Task: estimate the DFT-LDA result for the (0001) face of Co2GaGe2 (space group P-3m1) (18.9 Å slab).
Answer: surface energy 1.35 J m-2